First-principles data

a single Mg adatom on Si(100)-(2×1), with one OH and one H on each dimer, and every OH on the same side of the row was studied in r2SCAN+rVV10 (remark: this method missed its lab check on barriers; the adatom is only metastable, as it can react with the surface; the search for paths was incomplete; may depend on the cell and k-mesh), where its surface migration energy by the hopping mechanism, second easiest direction equals 0.772 eV. a single Ru adatom on bare GaAs(110) was studied in HSE06//r2SCAN+rVV10 (remark: the same calculation in r2SCAN+rVV10 missed its lab check on barriers; the adatom is metastable, as it's lower once it enters or rearranges the surface; it may sink or react before it hops; it lies within the top layers, so is no ordinary adatom; the saddle lies beneath the surface; functionals disagree on its spin), where its surface migration energy by the hopping mechanism, second easiest direction equals 1.284 eV.